formula; case; method; remark; ionization potential [eV]
GaSe; ultrathin sheet, 2L, θ = 180°, Se atop Se; hybrid DFT (HSE06); -; 6.11
GaInSSe; ultrathin sheet, bilayer, parallel stacking, Se over Ga; revPBE+D3(BJ); -; 5.76
SSeW; ultrathin sheet; DFT (LDA); doubtful; 5.31
GaInS2; ultrathin sheet, bilayer, parallel stacking, S over In; PBEsol+D3(BJ); doubtful; 6.25